Calculations on the aqueous conversion of [NbOCl2(OH)2(H2O)]⁻ (distorted octahedral, singlet) to [NbOCl2(OH)2]⁻ (square pyramidal, singlet) (balanced by liquid water) with PBE0-D3(BJ)/SMD//B3LYP-D4 with no outer waters (remark: not checked against measurements) yield a standard Gibbs energy change at 25 °C of 2.2 kJ/mol.